hexagonal alpha-Al2S3: calculated and measured properties

Cohesive energy: calculated: the RPA on formation and cohesion (on r²SCAN's orbitals) 4.27 eV/atom; r2SCAN 4.45 eV/atom; r²SCAN+rVV10 4.58 eV/atom | expt.: 4.59 eV per atom (heats of formation)
Band gap: calculated: PBE0@PBE 4.83 eV; HSEsol 3.83 eV; DD-RSH-CAM 4.75 eV; HSE06@PBE 4.11 eV; vdW-DF-C09 3.00 eV; r2SCAN 3.56 eV; PBE 3.09 eV; PBEsol 3.00 eV; r²SCAN+rVV10 3.32 eV; HSE06 3.92 eV; RPBE+D3 3.21 eV | expt.: 4.1 eV
Formation energy: calculated: the RPA on formation and cohesion (on r²SCAN's orbitals) -1.34 eV/atom; r²SCAN+rVV10 -1.249 eV/atom; MACE-MPA-0 (machine-learned potential) -1.067 eV/atom; HSEsol -1.201 eV/atom; r2SCAN -1.244 eV/atom; PBE -1.075 eV/atom | expt.: -172.9 kcal/mol, or -1.5 eV/atom (formation enthalpy, 298 K, combustion microbomb calorimetry)